Calculated properties

| Compound | Symmetry | Method | Remark | Formation energy [eV/atom] |
|---|---|---|---|---|
| Ba2SrZr2PbO9 | P-3m1 | DFT-PBEsol | - | -2.9 |
| V₄CdO₁₀ | Amm2, no. 38 | AM05 | doubtful: it includes the strain energy of another functional's geometry | -2.2 |
| NiAu₂InBi | P3m1, no. 156 | MACE-MPA-0 (machine-learned potential) | - | 0.0 |
| Zr₃VAu₂ | Cm, no. 8 | DFT-HSE06 | - | -0.2 |
| Ru₂PtNiAl₄ | P4mm, no. 99 | WC | - | -0.8 |
| CuZnGaSe₃ | Cc, no. 9 | DFT-PBEsol | - | -0.5 |
| SrMg₂Au₂Pb₂ | R3̄m, no. 166 | DFT-PBEsol | - | -0.4 |
| cubic double perovskite ScPb₂TaO₆ | - | DFT-r2SCAN | - | -2.6 |
| Ag2Se3 | Immm | rev-vdW-DF2 | doubtful: it includes the strain energy of another functional's geometry | 0.1 |
| Ti₂SiAsTe₂ | P4̄m2, no. 115 | PET-OMat-S (machine-learned potential) | doubtful: it includes the strain energy of another functional's geometry | -0.6 |
| FePt6Hg | P4/mmm | DFT-PBEsol | - | -0.1 |
| Ta₄OsFe₃ | P4/mmm, no. 123 | PET-OMat-S (machine-learned potential) | - | -0.2 |
| AgAuGaBO₄ | I4̄, no. 82 | SevenNet-l3i5 (machine-learned potential) | - | -1.1 |
| LaGeTeO6 | P312 | DFT-r2SCAN | - | -2.1 |
| TiTaNb₂W₄ | C2/m, no. 12 | RPA@r2SCAN | - | 0.0 |
| V₂MnAl | P4₂/mmc, no. 131 | LAK | - | 0.0 |
| MoNbCo2Si4 | P-4m2 | SCAN+rVV10 | doubtful: it includes the strain energy of another functional's geometry | -0.2 |
| SrMnHgGa₂ | P4/mmm, no. 123 | SevenNet-0 (machine-learned potential) | - | -0.2 |
| TiGeO4 | I-4 | DFT-PBEsol | - | -2.3 |
| NbTa₂VC₃ | R3m, no. 160 | RPA@r2SCAN | - | -0.6 |
| Mg₂TeSe₅ | C2/c, no. 15 | MS2 | doubtful: it includes the strain energy of another functional's geometry | -0.6 |
| NiAuIn4 | P4/mmm | SCAN | doubtful: it includes the strain energy of another functional's geometry | -0.3 |
| C₄H₆Cl₁₀Sn₄ | P1̄, no. 2 | r2SCAN+D3(BJ) | - | -0.6 |
| CoAg₇ | Fm3̄m, no. 225 | DFT-HSE06 | not the ground state | 0.0 |